Simulation summary

Q: What does PET-OMat-S (machine-learned potential) give for Co$_5$Nb (P$\bar{6}$2m, #189)?
A: The bulk modulus K is 177 GPa.

Q: What does PBEsol give for GaAl$_3$S$_2$Te$_4$ (P1, #1)?
A: The bulk modulus K is 25 GPa.

Q: What does MACE-MPA-0 (machine-learned potential) give for AuAgNb (P6$_3$/mmc, #194)?
A: The bulk modulus K is 157 GPa.

Q: What does PBEsol give for PdLaGeP (P4/nmm, #129)?
A: The bulk modulus K is 90 GPa.

Task: estimate the HISS result for Hg2Zn4TeSSe4 (C2).
Answer: bulk modulus K 62 GPa

Task: estimate the PBEsol result for AlGa$_4$As$_2$Sb$_3$ (Imm2, #44).
Answer: bulk modulus K 58 GPa

Task: estimate the PBEsol result for RuNbZr$_2$N$_4$ (Pmm2, #25).
Answer: bulk modulus K 234 GPa

Task: estimate the PBEsol result for CaAu$_2$SiS$_4$ (Pmn2$_1$, #31).
Answer: bulk modulus K 43 GPa

Task: estimate the PBEsol result for Co$_4$CuFeSc$_2$C$_2$ (I4/mmm, #139).
Answer: bulk modulus K 222 GPa

Task: estimate the PBEsol result for Sc$_2$GeTe (R$\bar{3}$m, #166).
Answer: bulk modulus K 74 GPa

Q: What does PBEsol give for CuAu$_6$ (P4/mmm, #123)?
A: The bulk modulus K is 151 GPa.

Task: estimate the PET-OMat-S (machine-learned potential) result for ScCs$_2$Cl$_5$ (P4/mmm, #123).
Answer: bulk modulus K 10 GPa

Task: estimate the PBEsol result for W2Cu3Zn (P4/mmm).
Answer: bulk modulus K 203 GPa

Q: What does PBEsol give for ordered AlP$_{0.6}$Sb$_{0.4}$ (R3m, #160)?
A: The bulk modulus K is 69 GPa.

Task: estimate the PBEsol result for Mg$_3$CdS$_3$Se (Pmm2, #25).
Answer: bulk modulus K 56 GPa

Task: estimate the PET-MAD-S 1.6 (machine-learned potential) result for HfTa$_2$Si$_2$C$_5$ (P3m1, #156).
Answer: bulk modulus K 199 GPa